Fe2PtNi [Pmmm] was studied in BLYP, where its DOS within ~0.2 eV of E_F equals 0.589 states/eV per atom, its average band velocity magnitude at E_F equals 4.310 10⁵ m/s, its spin polarization near E_F equals -46.30 % and its maximum site-projected spin moment equals 2.686 μB. TaSiGe2 [P-4m2] was studied in PBEsol, where its DOS within ~0.2 eV of E_F equals 0.756 states/eV per atom and its average band velocity magnitude at E_F equals 3.444 10⁵ m/s.